{"compound": "BeCdHgS3", "space_group": "Cm", "method": "PBEsol", "electron effective mass m* [m0]": 0.15}